With HSE06 hybrid DFT, we obtain for B2NP (space group R3m) (-0.75% biaxial strain in the (0001) plane) a calculated band gap of 0.79 eV.